First-principles data

Crystal  Case  Functional  Remark  Result
amorphous phase of In-Ga-Zn-O with 5:1:3 cation stoichiometry  O atom (neighbours Zn at 1.97 Å (which has 4 O), In at 2.13 Å (5 O), In at 2.22 Å (4 O), In at 2.35 Å (6 O); 2.66 Å from the defect) at an O vacancy (charge 0; the missing O was bonded to 3 In and 1 Ga; nearest metals In at 2.0 Å, In at 2.1 Å, In at 2.3 Å, Ga at 2.6 Å and In at 3.5 Å)  HSE06 ΔSCF on r²SCAN geometries  not checked against measurements; a learned potential made the glass; it may ionize in a larger cell  O 1s chemical shift in binding energy, referenced to the average of all O sites in the defect-free film -0.15 eV
bare Ru(0001) versus amorphous SiO2 with 4.1 OH per nm²  initial uptake of (benzene)(1,3-cyclohexadiene)ruthenium after the inhibitor acetic acid (100 Pa; a layer with a one-molecule gap in each cell wherever it stays), precursor at 10 Pa  transition-state theory on r²SCAN+rVV10 (no better than guessing on published processes)  this method missed its lab check on sticking probabilities; first steps on ideal surfaces, not a film's selectivity; one patch of a glass that a learned potential made; the limits are for a further step that takes 1 s or no time; the slab has a lower form; this approach missed its lab check on selectivity; uptake on Ru(0001) is rough; uptake on SiO2 is rough  lower limit of log10 of the uptake-rate ratio Ru(0001)/SiO₂ at 150 °C -7.7; lower limit of log10 of the uptake-rate ratio Ru(0001)/SiO₂ at 250 °C -6.2; upper end of the range of log10(rate on Ru(0001) / rate on SiO₂) for uptake at 150 °C -0.5; upper end of the range of log10(rate on Ru(0001) / rate on SiO₂) for uptake at 250 °C 2.3
a 3-layer stack of InSe in AbbA BccB AbbA stacking  sites lettered from the bottom, anions in capitals, doped by two symmetric gates, carriers at 300 K, atoms held fixed  rev-vdW-DF2  not checked against measurements  n_1/n_tot (layers numbered from the bottom) at electron doping n_tot = 1×10¹³ cm⁻² 0.32; n_2/n_tot (layers numbered from the bottom) at electron doping n_tot = 1×10¹³ cm⁻² 0.37; n_3/n_tot (layers numbered from the bottom) at electron doping n_tot = 1×10¹³ cm⁻² 0.32; n_1/n_tot (layers numbered from the bottom) at electron doping n_tot = 3×10¹³ cm⁻² 0.32; n_2/n_tot (layers numbered from the bottom) at electron doping n_tot = 3×10¹³ cm⁻² 0.35; n_3/n_tot (layers numbered from the bottom) at electron doping n_tot = 3×10¹³ cm⁻² 0.32
NO adsorbed on freestanding monolayer h-BN  0.74 intact molecules per nm²  rev-vdW-DF2//r²SCAN+rVV10  not checked against measurements  adsorption energy (negative if bound) -0.14 eV